Computed values

compound; case; theory; remark; result
amorphous ternary oxide containing indium and gallium in a mole ratio of 1 to 5; O atom (neighbours Ga at 1.87 Å (which has 5 O), Ga at 1.94 Å (5 O), In at 2.08 Å (5 O)), defect-free, quenched sample 6, 1 eV broadening, energy scale calibrated to ZnO's measured peak; r²SCAN with half a core hole; "not checked against measurements; a learned potential made the glass"; "O K-edge XANES peak height (absolute cross section, peak 1 of 4) 0.72 Mb; O K-edge XAS intensity at the top of peak 2 of 4 (as a cross section) 0.89 Mb; peak absorption cross section σ_peak at the oxygen K edge (3rd peak out of 4) 0.79 Mb; O K-edge NEXAFS peak height (absolute cross section, 4th of 4 peaks) 0.97 Mb"
amorphous ternary oxide containing gallium and zinc in a mole ratio of 1 to 1; O atom (neighbours Ga at 1.84 Å (which has 4 O), Zn at 1.90 Å (4 O), Zn at 1.96 Å (4 O)), defect-free, quenched sample 5, 1 eV broadening, energy scale calibrated to ZnO's measured peak; r²SCAN with a full core hole; "not checked against measurements; a learned potential made the glass"; "O K-edge XANES peak height (absolute cross section, peak 1 of 3) 1.07 Mb; O K-edge XAS intensity at the top of peak 2 of 3 (as a cross section) 0.90 Mb; peak absorption cross section σ_peak at the oxygen K edge (3rd peak out of 3) 0.46 Mb"
a-InGaZnO4 at a low density of 4.75 g/cm³; O atom (neighbours Zn at 2.01 Å (which has 4 O), Zn at 2.02 Å (4 O), In at 2.09 Å (6 O), In at 2.57 Å (6 O)), defect-free, quenched sample 7, 1 eV broadening, energy scale calibrated to ZnO's measured peak; LAK with a full core hole on r²SCAN geometries; "not checked against measurements; a learned potential made the glass"; "O K-edge XANES peak height (absolute cross section, peak 1 of 2) 1.22 Mb; O K-edge XAS intensity at the top of peak 2 of 2 (as a cross section) 0.43 Mb"
amorphous mixed oxide of indium, gallium and zinc in the atomic proportions 1:4:1; O atom (neighbours Ga at 1.81 Å (which has 4 O), Ga at 1.92 Å (6 O), Ga at 1.94 Å (5 O)), defect-free, quenched sample 4, 1 eV broadening, energy scale calibrated to ZnO's measured peak; r²SCAN with a full core hole; "not checked against measurements; a learned potential made the glass"; "O K-edge XANES peak height (absolute cross section, peak 1 of 3) 1.49 Mb; O K-edge XAS intensity at the top of peak 2 of 3 (as a cross section) 0.70 Mb; peak absorption cross section σ_peak at the oxygen K edge (3rd peak out of 3) 0.67 Mb"
amorphous In-Ga oxide (In:Ga = 3:1); "O atom (neighbours Ga at 1.89 Å (which has 4 O), Ga at 1.97 Å (4 O), In at 2.23 Å (6 O), In at 2.43 Å (5 O); 3.97 Å from the defect) at an O vacancy (charge +2; the missing O was bonded to 2 In and 2 Ga; nearest metals Ga at 2.0 Å, Ga at 2.1 Å, In at 2.6 Å, In at 2.7 Å and In at 3.6 Å), 1 eV broadening, energy scale calibrated to ZnO's measured peak"; LAK with a full core hole on r²SCAN geometries; "not checked against measurements; a learned potential made the glass"; "O K-edge XANES peak height (absolute cross section, peak 1 of 2) 1.31 Mb; O K-edge XAS intensity at the top of peak 2 of 2 (as a cross section) 0.64 Mb"
amorphous mixed oxide of indium, gallium and zinc in the atomic proportions 2:1:3; "O atom (neighbours Zn at 1.86 Å (which has 3 O), In at 2.15 Å (6 O), In at 2.17 Å (6 O), In at 2.31 Å (5 O); 2.54 Å from the defect) at an O vacancy (charge 0; the missing O was bonded to 2 In, 1 Ga and 1 Zn; nearest metals Ga at 1.7 Å, In at 2.1 Å, In at 2.4 Å, Zn at 2.7 Å and Zn at 2.9 Å), 1 eV broadening, energy scale calibrated to ZnO's measured peak"; r²SCAN with a full core hole; "not checked against measurements; a learned potential made the glass; it may ionize in a larger cell"; "O K-edge XANES peak height (absolute cross section, peak 1 of 3) 1.15 Mb; O K-edge XAS intensity at the top of peak 2 of 3 (as a cross section) 0.58 Mb; peak absorption cross section σ_peak at the oxygen K edge (3rd peak out of 3) 0.60 Mb"
amorphous In-Ga oxide (In:Ga = 1:1); O atom (neighbours Ga at 1.83 Å (which has 4 O), In at 2.08 Å (5 O), In at 2.22 Å (6 O)), defect-free, quenched sample 5, 1 eV broadening, energy scale calibrated to ZnO's measured peak; r²SCAN with a full core hole; "not checked against measurements; a learned potential made the glass"; "O K-edge XANES peak height (absolute cross section, peak 1 of 4) 1.04 Mb; O K-edge XAS intensity at the top of peak 2 of 4 (as a cross section) 0.70 Mb; peak absorption cross section σ_peak at the oxygen K edge (3rd peak out of 4) 0.73 Mb; O K-edge NEXAFS peak height (absolute cross section, 4th of 4 peaks) 0.56 Mb"
amorphous In-Ga-Zn oxide (In:Ga:Zn = 2:3:1); "O atom (neighbours Ga at 1.90 Å (which has 3 O), Zn at 1.94 Å (4 O), In at 2.13 Å (5 O); 1.94 Å from the defect) at an O vacancy (charge 0; the missing O was bonded to 2 In, 1 Ga and 1 Zn; nearest metals Ga at 1.6 Å, In at 1.7 Å, Zn at 2.1 Å, In at 2.5 Å and In at 3.5 Å), 1 eV broadening, energy scale calibrated to ZnO's measured peak"; LAK with a full core hole on r²SCAN geometries; "not checked against measurements; a learned potential made the glass"; "O K-edge XANES peak height (absolute cross section, peak 1 of 3) 1.05 Mb; O K-edge XAS intensity at the top of peak 2 of 3 (as a cross section) 0.82 Mb; peak absorption cross section σ_peak at the oxygen K edge (3rd peak out of 3) 0.49 Mb"
amorphous ternary oxide containing indium and gallium in a mole ratio of 1 to 2; O atom (neighbours Ga at 1.87 Å (which has 4 O), Ga at 1.88 Å (4 O), Ga at 1.91 Å (4 O)), defect-free, quenched sample 5, 1 eV broadening, energy scale calibrated to ZnO's measured peak; r²SCAN with a full core hole; "not checked against measurements; a learned potential made the glass"; "O K-edge XANES peak height (absolute cross section, peak 1 of 2) 1.47 Mb; O K-edge XAS intensity at the top of peak 2 of 2 (as a cross section) 1.15 Mb"
amorphous ternary oxide containing gallium and zinc in a mole ratio of 1 to 5; O atom (neighbours Zn at 1.87 Å (which has 4 O), Zn at 2.00 Å (4 O), Zn at 2.04 Å (4 O), Zn at 2.05 Å (4 O)), defect-free, quenched sample 7, 1 eV broadening, energy scale calibrated to ZnO's measured peak; r²SCAN with half a core hole; "not checked against measurements; a learned potential made the glass"; "O K-edge XANES peak height (absolute cross section, peak 1 of 4) 0.99 Mb; O K-edge XAS intensity at the top of peak 2 of 4 (as a cross section) 0.96 Mb; peak absorption cross section σ_peak at the oxygen K edge (3rd peak out of 4) 0.71 Mb; O K-edge NEXAFS peak height (absolute cross section, 4th of 4 peaks) 0.78 Mb"
amorphous In-Ga-Zn oxide (In:Ga:Zn = 4:1:1); O atom (neighbours In at 2.19 Å (which has 6 O), In at 2.20 Å (6 O), In at 2.24 Å (6 O), In at 2.36 Å (6 O), In at 2.46 Å (6 O)), defect-free, quenched sample 6, 1 eV broadening, energy scale calibrated to ZnO's measured peak; r²SCAN with half a core hole; "not checked against measurements; a learned potential made the glass"; "O K-edge XANES peak height (absolute cross section, peak 1 of 2) 1.37 Mb; O K-edge XAS intensity at the top of peak 2 of 2 (as a cross section) 1.31 Mb"
amorphous mixed oxide of indium, gallium and zinc in the atomic proportions 1:1:2; "O atom (of a hydroxyl; neighbours Ga at 1.85 Å (which has 4 O), In at 2.16 Å (5 O); H at 0.990 Å; 0.99 Å from the defect) at interstitial H (charge +1; as a hydroxyl; nearest metals Ga at 2.4 Å, Ga at 2.6 Å, In at 2.8 Å, Zn at 3.1 Å and In at 3.3 Å), 1 eV broadening, energy scale calibrated to ZnO's measured peak"; r²SCAN with a full core hole; "not checked against measurements; a learned potential made the glass"; "O K-edge XANES peak height (absolute cross section, peak 1 of 2) 0.86 Mb; O K-edge XAS intensity at the top of peak 2 of 2 (as a cross section) 1.25 Mb"
amorphous ternary oxide containing indium and gallium in a mole ratio of 2 to 1; O atom (neighbours In at 2.12 Å (which has 5 O), In at 2.20 Å (6 O), In at 2.31 Å (6 O), In at 2.33 Å (5 O)), defect-free, quenched sample 1, 1 eV broadening, energy scale calibrated to ZnO's measured peak; LAK with a full core hole on r²SCAN geometries; "not checked against measurements; a learned potential made the glass"; "O K-edge XANES peak height (absolute cross section, peak 1 of 3) 1.31 Mb; O K-edge XAS intensity at the top of peak 2 of 3 (as a cross section) 0.93 Mb; peak absorption cross section σ_peak at the oxygen K edge (3rd peak out of 3) 0.46 Mb"
amorphous mixed oxide of indium, gallium and zinc in the atomic proportions 3:1:1; "O atom (of a hydroxyl; neighbours In at 2.10 Å (which has 6 O), In at 2.11 Å (5 O), In at 2.25 Å (6 O); H at 0.991 Å; 0.99 Å from the defect) at interstitial H (charge +1; as a hydroxyl; nearest metals In at 2.3 Å, In at 2.6 Å, In at 2.7 Å, In at 2.9 Å and In at 3.3 Å), 1 eV broadening, energy scale calibrated to ZnO's measured peak"; r²SCAN with half a core hole; "not checked against measurements; a learned potential made the glass; includes a lasting rearrangement of the glass"; "O K-edge XANES peak height (absolute cross section, peak 1 of 3) 0.79 Mb; O K-edge XAS intensity at the top of peak 2 of 3 (as a cross section) 1.15 Mb; peak absorption cross section σ_peak at the oxygen K edge (3rd peak out of 3) 0.91 Mb"
amorphous mixed oxide of indium, gallium and zinc in the atomic proportions 1:2:1; O atom (neighbours Ga at 1.83 Å (which has 4 O), Ga at 1.86 Å (4 O), Zn at 2.02 Å (4 O)), defect-free, quenched sample 6, 1 eV broadening, energy scale calibrated to ZnO's measured peak; LAK with a full core hole on r²SCAN geometries; "not checked against measurements; a learned potential made the glass"; "O K-edge XANES peak height (absolute cross section, peak 1 of 3) 1.03 Mb; O K-edge XAS intensity at the top of peak 2 of 3 (as a cross section) 1.08 Mb; peak absorption cross section σ_peak at the oxygen K edge (3rd peak out of 3) 0.85 Mb"
amorphous Ga-Zn oxide (Ga:Zn = 5:1); O atom (neighbours Ga at 1.83 Å (which has 5 O), Ga at 1.84 Å (4 O), Zn at 2.11 Å (5 O)), defect-free, quenched sample 3, 1 eV broadening, energy scale calibrated to ZnO's measured peak; r²SCAN with a full core hole; "not checked against measurements; a learned potential made the glass"; O K-edge XAS cross section at the maximum of the sole peak 1.15 Mb
amorphous ternary oxide containing indium and zinc in a mole ratio of 2 to 1; O atom (neighbours Zn at 2.02 Å (which has 4 O), In at 2.06 Å (5 O), In at 2.16 Å (4 O), In at 2.24 Å (6 O)), defect-free, quenched sample 1, 1 eV broadening, energy scale calibrated to ZnO's measured peak; LAK with a full core hole on r²SCAN geometries; "not checked against measurements; a learned potential made the glass"; "O K-edge XANES peak height (absolute cross section, peak 1 of 3) 0.62 Mb; O K-edge XAS intensity at the top of peak 2 of 3 (as a cross section) 1.12 Mb; peak absorption cross section σ_peak at the oxygen K edge (3rd peak out of 3) 0.76 Mb"
amorphous ternary oxide containing gallium and zinc in a mole ratio of 2 to 1; O atom (neighbours Ga at 1.83 Å (which has 4 O), Zn at 1.96 Å (4 O), Zn at 2.00 Å (4 O)), defect-free, quenched sample 4, 1 eV broadening, energy scale calibrated to ZnO's measured peak; r²SCAN with a full core hole; "not checked against measurements; a learned potential made the glass"; "O K-edge XANES peak height (absolute cross section, peak 1 of 2) 1.26 Mb; O K-edge XAS intensity at the top of peak 2 of 2 (as a cross section) 0.84 Mb"
amorphous ternary oxide containing indium and zinc in a mole ratio of 1 to 1; "O atom (of a hydroxyl; neighbours In at 2.07 Å (which has 5 O), In at 2.30 Å (6 O), In at 2.47 Å (6 O); H at 1.010 Å; 1.01 Å from the defect) at interstitial H (charge +1; as a hydroxyl; nearest metals In at 2.6 Å, Zn at 2.6 Å, In at 2.6 Å, In at 2.7 Å and In at 3.2 Å), 1 eV broadening, energy scale calibrated to ZnO's measured peak"; LAK with a full core hole on r²SCAN geometries; "not checked against measurements; a learned potential made the glass"; "O K-edge XANES peak height (absolute cross section, peak 1 of 3) 0.82 Mb; O K-edge XAS intensity at the top of peak 2 of 3 (as a cross section) 1.10 Mb; peak absorption cross section σ_peak at the oxygen K edge (3rd peak out of 3) 0.83 Mb"
amorphous ternary oxide containing indium and zinc in a mole ratio of 5 to 1; O atom (neighbours Zn at 1.96 Å (which has 4 O), In at 2.11 Å (5 O), In at 2.19 Å (6 O), In at 2.22 Å (6 O)), defect-free, quenched sample 3, 1 eV broadening, energy scale calibrated to ZnO's measured peak; LAK with a full core hole on r²SCAN geometries; "not checked against measurements; a learned potential made the glass"; "O K-edge XANES peak height (absolute cross section, peak 1 of 2) 1.11 Mb; O K-edge XAS intensity at the top of peak 2 of 2 (as a cross section) 0.68 Mb"
amorphous mixed oxide of indium, gallium and zinc in the atomic proportions 10:1:1; O atom (neighbours Zn at 1.92 Å (which has 4 O), In at 2.06 Å (5 O), In at 2.14 Å (6 O)), defect-free, quenched sample 3, rearranged to a lower form, 1 eV broadening, energy scale calibrated to ZnO's measured peak; r²SCAN with a full core hole; "not checked against measurements; a learned potential made the glass"; "O K-edge XANES peak height (absolute cross section, peak 1 of 4) 0.84 Mb; O K-edge XAS intensity at the top of peak 2 of 4 (as a cross section) 0.82 Mb; peak absorption cross section σ_peak at the oxygen K edge (3rd peak out of 4) 0.84 Mb; O K-edge NEXAFS peak height (absolute cross section, 4th of 4 peaks) 0.41 Mb"
amorphous mixed oxide of indium, gallium and zinc in the atomic proportions 2:1:2; O atom (neighbours Zn at 2.04 Å (which has 5 O), Zn at 2.04 Å (5 O), In at 2.11 Å (5 O), In at 2.13 Å (6 O)), defect-free, quenched sample 5, 1 eV broadening, energy scale calibrated to ZnO's measured peak; r²SCAN with a full core hole; "not checked against measurements; a learned potential made the glass"; "O K-edge XANES peak height (absolute cross section, peak 1 of 4) 0.87 Mb; O K-edge XAS intensity at the top of peak 2 of 4 (as a cross section) 1.14 Mb; peak absorption cross section σ_peak at the oxygen K edge (3rd peak out of 4) 0.63 Mb; O K-edge NEXAFS peak height (absolute cross section, 4th of 4 peaks) 0.43 Mb"
amorphous ternary oxide containing gallium and zinc in a mole ratio of 1 to 2; O atom (neighbours Ga at 1.84 Å (which has 4 O), Zn at 2.03 Å (5 O), Zn at 2.04 Å (5 O), Zn at 2.04 Å (4 O)), defect-free, quenched sample 1, 1 eV broadening, energy scale calibrated to ZnO's measured peak; r²SCAN with half a core hole; "not checked against measurements; a learned potential made the glass"; "O K-edge XANES peak height (absolute cross section, peak 1 of 2) 1.21 Mb; O K-edge XAS intensity at the top of peak 2 of 2 (as a cross section) 0.86 Mb"
amorphous mixed oxide of indium, gallium and zinc in the atomic proportions 1:3:2; O atom (neighbours Ga at 1.83 Å (which has 4 O), Zn at 1.97 Å (4 O), In at 2.20 Å (6 O)), defect-free, quenched sample 8, 1 eV broadening, energy scale calibrated to ZnO's measured peak; LAK with a full core hole on r²SCAN geometries; "not checked against measurements; a learned potential made the glass"; "O K-edge XANES peak height (absolute cross section, peak 1 of 3) 0.98 Mb; O K-edge XAS intensity at the top of peak 2 of 3 (as a cross section) 0.78 Mb; peak absorption cross section σ_peak at the oxygen K edge (3rd peak out of 3) 0.46 Mb"